DFT results

[r2SCAN] Al on the Ni site at the (111) twin boundary in MnP-type NiSi, substituting for Ni 2.5 Å from the boundary plane, one solute atom per 1.14 nm² (remark: not checked against measurements): segregation energy from substitutional solution in the NiSi bulk (negative when the solute is bound) = -0.30 eV
[PBEsol] Al atom replacing Si at the coincident-lattice interface between orthorhombic Pnma NiSi(010) and TaN(0001) of WC structure type with Ta termination, one solute atom per 1.42 nm², matched at 5:19 surface cells, rotated by 7.4°, TaN strained by 3.5% and -3% (remark: not checked against measurements; an idealized interface, with no sites tried inside the TaN): min E_seg vs. substitutional solute in bulk NiSi (E_seg < 0: segregation favored) = -0.12 eV